| Formula | System | Functional | Remark | Result |
|---|---|---|---|---|
| F-43m GaP containing 3.9×10²⁰ cm⁻³ of Si_P defects (1.56% of P sites) | periodically repeated neutral dopants, lattice constants fixed at the undoped r2SCAN values | r²SCAN | the same calculation in HSE06 missed its lab check | change from spin-orbit coupling in the optical effective mass (undoped host with as many holes in rigid bands) 7 % |
| MgZnO2 in space group Pmc2₁ doped to 1.3×10²¹ cm⁻³ with H on the O sublattice (3.12% of sites) | ordered alloy, periodic array of neutral dopants, site beside 2 Mg and 2 Zn, at the undoped r2SCAN lattice, site symmetry m | r²SCAN | the same calculation in HSE06 missed its lab check; another form is close in energy, and other methods may prefer it | change from spin-orbit coupling in the optical effective mass (undoped host with as many electrons in rigid bands) 0.0 % |